Computed values

Calculations on SrCu2Zn3 (space group Cmcm) with r2SCAN, from the Fermi surface yield a ⟨ωp⟩ of 4.52 eV.
With r2SCAN+rVV10, we obtain for a (211) slab of cubic YbB12 (space group Fm-3m) a surface formation energy of 3.24 J m-2.
Calculations on orthorhombic Ba2CeO4 (space group Pbam) with r2SCAN yield a D_calc of 6.12 g/cm3, a decomposition energy (negative if stable) of -11 meV/atom and an E_coh of 6.02 eV/atom.
With r2SCAN, we obtain for a single zirconium impurity atom in monoclinic Nb2V2C3 (space group C2/m) a solution energy of Zr of -0.88 eV, a solution energy of Zr referenced to its chemical potential at saturation of 0.18 eV and a change in crystal volume on incorporating a single zirconium impurity of 2.8 Å3.